Simulation summary

r2SCAN predicts that a substitutional Pt impurity at the Co site (PtCo) in full-Heusler MnCo<sub>2</sub>Sn (1/16 substitution) has a substitution energy of -1.03 eV.
BEEF-vdW gives InAl<sub>2</sub>B<sub>2</sub>As<sub>5</sub> (R3m) a calculated energy gap of 0.00 eV.